At the PBEsol level, a neutral S vacancy (site 2 of 4) in a sheet of SnPt3S8 (36-atom cell, from the pure elements) shows a formation energy of 2.07 eV.